First-principles data

crystal  case  theory  remark  valence band maximum below the vacuum level [eV]
SnPbSSe  freestanding sheet, biaxially strained in plane by +2.25%  HSE06@PBE  doubtful  4.01